Simulation summary

When thermal ALD of Ru on Ru(0001) from Ru(EtCp)(dmpd), then HI, then H2 (doses: 10 Pa for 2 s then 100 Pa for 10 s then 100 Pa for 10 s, with 5 s purges, dmpd: 2,4-dimethylpentadienyl) is calculated with a mean-field microkinetic model on rev-vdW-DF2 (worse than guessing on published processes) (remark: this model missed its lab check; the model has no sink for the precursor's carbon, so any that stays limits growth; no growth of Ru, with solid C favoured; that may be false, as this functional puts deposition too far uphill; not yet steady), the net Ru growth per cycle at 100 °C is 0.00 atoms/nm² and the net Ru growth per cycle at 200 °C is 0.00 atoms/nm².